Computed values

Within transition-state theory on ωB97M-V//PBE0-D3(BJ), the gas-phase reaction Ru(acac)2(CO)2 + NH3 → Ru(NH2)(acac)(CO)2 + Hacac (acac: acetylacetonato) (remark: not checked against measurements; the saddle lies below the separated products; a lower saddle may have been missed; the barrier from the reactants' complex may be much higher) is found to have a log10 of the reaction frequency per molecule (s⁻¹) in 100 Pa of co-reactant at 200 °C of -8.2, a log10 of the reaction frequency per molecule (s⁻¹) in 100 Pa of co-reactant at 300 °C of -6.3 and a log10 of the reaction frequency per molecule (s⁻¹) in 100 Pa of co-reactant at 400 °C of -5.0.
Within transition-state theory on CCSD(T)//PBE0-D3(BJ), the gas-phase reaction Ti(C5Me5)(OMe)3 + H2 → TiH(OMe)3 + C5Me5H (remark: not checked against measurements) is found to have a log10 of the reaction frequency per molecule (s⁻¹) in 100 Pa of co-reactant at 200 °C of -21.6, a log10 of the reaction frequency per molecule (s⁻¹) in 100 Pa of co-reactant at 300 °C of -17.3 and a log10 of the reaction frequency per molecule (s⁻¹) in 100 Pa of co-reactant at 400 °C of -14.3.
Within transition-state theory on PBE0-D3(BJ), the gas-phase reaction SiMeCl3 + H2O → SiMeCl2(OH) + HCl (remark: not checked against measurements; the barrier from the reactants' complex may be much higher) is found to have a log10 of the reaction frequency per molecule (s⁻¹) in 100 Pa of co-reactant at 200 °C of -5.6, a log10 of the reaction frequency per molecule (s⁻¹) in 100 Pa of co-reactant at 300 °C of -4.2 and a log10 of the reaction frequency per molecule (s⁻¹) in 100 Pa of co-reactant at 400 °C of -3.2.
the gas-phase reaction Se(OMe)2 + NH3 → Se(NH2)(OMe) + MeOH was studied in transition-state theory on ωB97M-V//PBE0-D3(BJ) (remark: not checked against measurements; the barrier from the reactants' complex may be much higher), where its log10 of the reaction frequency per molecule (s⁻¹) in 100 Pa of co-reactant at 200 °C equals -13.0, its log10 of the reaction frequency per molecule (s⁻¹) in 100 Pa of co-reactant at 300 °C equals -10.3 and its log10 of the reaction frequency per molecule (s⁻¹) in 100 Pa of co-reactant at 400 °C equals -8.4.
Within transition-state theory on r2SCAN-D4//PBE0-D3(BJ), the gas-phase reaction VCp2 + H2O → VCp(OH) + CpH (remark: not checked against measurements; the saddle lies below the separated products; the barrier from the reactants' complex may be much higher) is found to have a log10 of the reaction frequency per molecule (s⁻¹) in 100 Pa of co-reactant at 200 °C of -6.0, a log10 of the reaction frequency per molecule (s⁻¹) in 100 Pa of co-reactant at 300 °C of -4.3 and a log10 of the reaction frequency per molecule (s⁻¹) in 100 Pa of co-reactant at 400 °C of -3.0.
the gas-phase reaction Al(iBu)3 + H2O → Al(iBu)2(OH) + isobutane was studied in transition-state theory on CCSD(T)//PBE0-D3(BJ) (remark: not checked against measurements; the reactants first form a complex; the barrier from the reactants' complex may be much higher), where its log10 of the reaction frequency per molecule (s⁻¹) in 100 Pa of co-reactant at 200 °C equals 3.3, its log10 of the reaction frequency per molecule (s⁻¹) in 100 Pa of co-reactant at 300 °C equals 3.2 and its log10 of the reaction frequency per molecule (s⁻¹) in 100 Pa of co-reactant at 400 °C equals 3.1.
Within transition-state theory on ωB97M-V//PBE0-D3(BJ), the gas-phase reaction SiMe2(NMe2)2 + H2O → SiMe(NMe2)2(OH) + CH4 (remark: not checked against measurements; the barrier from the reactants' complex may be much higher) is found to have a log10 of the reaction frequency per molecule (s⁻¹) in 100 Pa of co-reactant at 200 °C of -19.5, a log10 of the reaction frequency per molecule (s⁻¹) in 100 Pa of co-reactant at 300 °C of -15.8 and a log10 of the reaction frequency per molecule (s⁻¹) in 100 Pa of co-reactant at 400 °C of -13.2.
Within transition-state theory on ωB97M-V//PBE0-D3(BJ), the gas-phase reaction SnCp2 + H2O → SnCp(OH) + CpH (remark: not checked against measurements; the barrier from the reactants' complex may be much higher) is found to have a log10 of the reaction frequency per molecule (s⁻¹) in 100 Pa of co-reactant at 200 °C of -2.5, a log10 of the reaction frequency per molecule (s⁻¹) in 100 Pa of co-reactant at 300 °C of -1.5 and a log10 of the reaction frequency per molecule (s⁻¹) in 100 Pa of co-reactant at 400 °C of -0.9.
the gas-phase reaction Ru(EtCp)2 + H2 → Ru(EtCp)H + EtCpH was studied in transition-state theory on ωB97M-V//PBE0-D3(BJ) (remark: not checked against measurements; the saddle lies below the separated products; oxidative addition wasn't searched), where its log10 of the reaction frequency per molecule (s⁻¹) in 100 Pa of co-reactant at 200 °C equals -27.1, its log10 of the reaction frequency per molecule (s⁻¹) in 100 Pa of co-reactant at 300 °C equals -21.5 and its log10 of the reaction frequency per molecule (s⁻¹) in 100 Pa of co-reactant at 400 °C equals -17.6.
the gas-phase reaction Ir(C5Me5)(CO)2 + H2 → IrH(CO)2 + C5Me5H was studied in transition-state theory on r2SCAN-D4//PBE0-D3(BJ) (remark: not checked against measurements; the saddle lies below the separated products; oxidative addition wasn't searched), where its log10 of the reaction frequency per molecule (s⁻¹) in 100 Pa of co-reactant at 200 °C equals -12.6, its log10 of the reaction frequency per molecule (s⁻¹) in 100 Pa of co-reactant at 300 °C equals -8.6 and its log10 of the reaction frequency per molecule (s⁻¹) in 100 Pa of co-reactant at 400 °C equals -6.7.
Within transition-state theory on ωB97M-V//PBE0-D3(BJ), the gas-phase reaction MoOF4 + NH3 → MoOF3(NH2) + HF (remark: not checked against measurements; the barrier from the reactants' complex may be much higher) is found to have a log10 of the reaction frequency per molecule (s⁻¹) in 100 Pa of co-reactant at 200 °C of -6.3, a log10 of the reaction frequency per molecule (s⁻¹) in 100 Pa of co-reactant at 300 °C of -4.8 and a log10 of the reaction frequency per molecule (s⁻¹) in 100 Pa of co-reactant at 400 °C of -3.6.
the gas-phase reaction MoO2(acac)2 + NH3 → MoO2(NH2)(acac) + Hacac (acac: acetylacetonato) was studied in transition-state theory on ωB97M-V (remark: not checked against measurements; the saddle lies below the separated products; the barrier from the reactants' complex may be much higher), where its log10 of the reaction frequency per molecule (s⁻¹) in 100 Pa of co-reactant at 200 °C equals -1.1, its log10 of the reaction frequency per molecule (s⁻¹) in 100 Pa of co-reactant at 300 °C equals -0.6 and its log10 of the reaction frequency per molecule (s⁻¹) in 100 Pa of co-reactant at 400 °C equals -0.2.